Simulation summary

compound	space group	functional	tuned short-range exact-exchange mixing parameter [%]	spread of the WF selected for tuning [Å²]
ZrSeS₂	No. 11	an optimally tuned hybrid (PBE-based)	26.8	2.78
Sr2Ti3Ta4O18	P21/c	an optimally tuned hybrid (PBE-based)	23.4	1.17
SrZn2O3	Immm	an optimally tuned hybrid (PBE-based)	26.3	1.15
LiCuIn₂Te₄	No. 82	an optimally tuned hybrid (PBE-based)	32.5	3.11
PtSi₆₄	No. 166	an optimally tuned hybrid (PBE-based)	21.9	1.89
GeSi₃	No. 115	an optimally tuned hybrid (PBE-based)	23.8	2.02
AlSiTe	No. 166	an optimally tuned hybrid (PBE-based)	21.1	2.34
AgZn₂GaS₄	No. 121	an optimally tuned hybrid (PBE-based)	29.0	2.05
Cu₂CdGeTe₂S₂	No. 5	an optimally tuned hybrid (PBE-based)	26.1	0.74
YP5	P21/m	an optimally tuned hybrid (PBE-based)	18.0	2.34
n = 3 Ruddlesden–Popper Sr₄Ti₃O₁₀	-	an optimally tuned hybrid (PBE-based)	24.4	1.29
Cs₂AgNbS₄	No. 70	an optimally tuned hybrid (PBE-based)	26.5	2.55
Al₂TeSe₂	No. 109	an optimally tuned hybrid (PBE-based)	41.3	2.90
cubic cadmium telluride	-	an optimally tuned hybrid (PBE-based)	31.8	3.55
AgCuZnSiTe₄	No. 82	an optimally tuned hybrid (PBE-based)	31.0	3.19
Ag₂GeS₃	No. 36	an optimally tuned hybrid (PBE-based)	27.5	2.11